## intermediate of the gas-phase reaction C6H5NH2 + SiCl(OSiH3)3 → HCl + Si(OSiH3)3(NHC6H5), singlet, whose only reacting bonds are the old H-N and the new Si-N; second reactant: a molecular model of a chloride; surface modeled: silica
PW6B95-D3(BJ)//ωB97X-D3(BJ) results
remark: not checked against measurements
relative enthalpy at 298 K (vs. separated reactants): 11.6 kJ/mol

## gaseous POI, name: iodooxophosphorus
ωB97M-V//ωB97X-D3(BJ) results
I 5p component of the MO emptied upon vertical ionization: 80 %
P 3p component of the MO emptied upon vertical ionization: 6 %
P 3s component of the MO emptied upon vertical ionization: 6 %
O 2p component of the MO emptied upon vertical ionization: 5 %
r_rms (ionized orbital, vertical ionization): 1.8 Å

## MgO (magnesium oxide), P incorporated on the O sublattice
HSE06 results
nearest-neighbour distance dNN of P (neighbour: O), charge +5: 1.58 Å
P displacement from the ideal lattice site, charge state +5: 1.64 Å
nearest-neighbour distance dNN of P (neighbour: O), charge +3: 1.68 Å
P displacement from the ideal lattice site, charge state +3: 1.53 Å
nearest-neighbour distance dNN of P (neighbour: Mg), charge +1: 2.34 Å
P displacement from the ideal lattice site, charge state +1: 0.00 Å

## pristine Cu(111), tricarbonyl(trimethylenemethane)ruthenium adsorbed on a full inhibitor layer of butanethiol (bound by BuSH → C4H9S* + ½ H2; 6.1 per nm²), 1.48 nm² surface unit cell
r²SCAN+rVV10 results
remark: not checked against measurements
energy of molecular adsorption, with negative values meaning bound: -0.31 eV

## the reaction Ti(N(CH3)2)3(Cp)* + H* → Ti(N(CH3)2)2(Cp)* + HN(CH3)2* on Si-terminated C49-TiSi2(021) (axes a < c < b)
r²SCAN+rVV10//rev-vdW-DF2 results
remark: this method puts whole depositions too far uphill
surface reaction energy ΔE, each adsorbate in its own cell: -1.14 eV

## elementary step CH2CHCH* + * → CHCHCH* + H* on Mo(110)
non-spin-polarized r²SCAN+rVV10//rev-vdW-DF2 in VASP results
remark: the same calculation in rev-vdW-DF2 missed its lab check; these minima needn't be the lowest
intrinsic forward barrier from the minimum immediately before the transition state: 0.348 eV
reverse barrier from the local minimum just after the transition state: 0.731 eV

## gaseous IrF2(NH2), name: amidodifluoroiridium
r²SCAN-D4//ωB97X-D3(BJ) results
triplet energy relative to the singlet (without ZPE): 0.09 eV

## the aqueous equilibrium [Pd(C3H4N2)(H2O)3]²⁺ ⇌ [Pd(C3H4N2)(OH)(H2O)2]⁺ + H⁺, ligand, in any protonation state: pyrazole
PBE0-D3(BJ)/SMD//B3LYP-D4 with no outer waters and a literature proton hydration energy results
remark: the same calculation in ωB97M-V/SMD missed its lab check; the method's mean absolute error on like measurements is 4.1 log units
dissociation constant (pKa, 25 °C): -0.1

## (21-33) twin-matrix interface in HCP hafnium
r2SCAN results
remark: this method missed its lab check
grain-boundary energy γGB: 0.917 J/m²
area-normalized excess volume: 0.20 Å

## gas-phase reaction SiH4 + H2O → SiH3(OH) + H2
r²SCAN-D4//PBE0-D3(BJ) results
enthalpy of reaction at 298 K: -71.6 kJ/mol

## Hf0.5Zr0.5O2:(La,Ta) in the polar Pca2₁ phase, on 6.25% and 6.25% of cation sites respectively, zero external stress, single Hf14Zr14La2Ta2O64 SQS cell, lowest-lying free (unconstrained) switching path found, 32-f.u. cell
r2SCAN results
remark: not checked against measurements
ferroelectric switching barrier: 32.5 meV per formula unit

## α-quartz SiO2(10-10) with 7.6 vicinal silanols per nm², etch step (*O)3SiF + HF(g) + H2O(g) → (*O)2SiF2 + *OH + H2O(g) (HF breaking the Si-O back bond, with H2O as the proton's relay), surface unit cell of 1.31 nm²
r²SCAN+rVV10 results
remark: not checked against measurements; the reference surface relaxed to a lower form
initial-state coadsorption energy E_coads for both molecules (negative values indicate binding): -1.44 eV
energy of the separated products relative to the separated reactants: 0.00 eV
ΔE (separated reactants → separated products, best site): -0.42 eV
reaction energy from the separated reactants to the adsorbed products, before desorption: -0.55 eV

## bare TiN(100), reaction Ru(EtCp)2 → C14H17Ru* + H* (by C-H scission, on the surface's metal atoms; Ru(EtCp)2 = bis(ethylcyclopentadienyl)ruthenium) at a full inhibitor layer of dichlorodimethylsilane (bound by SiMe2Cl2 → SiC2H6Cl* + Cl*; 1.7 per nm²), less one molecule per cell,, 1.78 nm² cell
rev-vdW-DF2//r²SCAN+rVV10 results
remark: not checked against measurements; from a constrained structure, not a true saddle; its electronic state is in doubt; other bonds change too
apparent activation energy relative to the separated reactants: -0.01 eV
reaction barrier from the adsorbed state: 1.19 eV
increase in TS energy caused by the inhibitor, relative to the uninhibited surface, each at its best site: -0.49 eV

## 5-layer stack of WSe2 in AbA CaC AbA CaC AcA stacking, stacking written from the bottom layer up, anion sites capitalized
rev-vdW-DF2 results
remark: not checked against measurements
calculated E_gap: 1.05 eV

## cubic Co4SnSb12 (Im-3), r2SCAN-optimized geometry
r²SCAN + SOC + Boltzmann transport with a constant mean free path results
remark: the same calculation in r2SCAN missed its lab check
effective carrier density derived from the magnitude of the averaged Hall coefficient at 295 K: 0.920 ×10²² cm⁻³
Hall mobility μH at 295 K per nanometer of mean free path: 2.12 cm2/V·s

## a-WO3 surface (4.1 OH nm⁻²) representing the native oxide of tungsten, reaction O-[C3H9Si]* + MoCl5 → O-MoCl4* + [C3H9Si]Cl at a full inhibitor layer of (dimethylamino)trimethylsilane (bound by SiMe3(NMe2) + H* → SiC3H9* + C2H7N; 2.7 per nm²), less one molecule per cell,, 1.46 nm² surface unit cell
r²SCAN+rVV10 results
remark: an unconfirmed saddle; one patch of a glass that a learned potential made
atoms-in-molecules (AIM) charge of the reacting O atom at the transition state: -1.14 e
atoms-in-molecules (AIM) charge of the reacting Si atom at the transition state: 2.87 e
atoms-in-molecules (AIM) charge of the reacting Mo atom at the transition state: 2.24 e
atoms-in-molecules (AIM) charge of the reacting Cl atom at the transition state: -0.55 e